{"formula": "β-Ga2O3", "sg": "C2/m", "case": "Ca on Ga's site next to a vacancy of O, on the Ga site with 4 O neighbours at a mean 1.84 Å and the O site with 3 Ga neighbours at a mean 1.91 Å, net spin 2 μB at charge +3 and 1 μB at charge +2", "xc": "HSE06", "remark": "such energies were too low in their lab check", "vertical emission energy for radiative capture of an electron by the defect in charge state +3 [eV]": 2.61}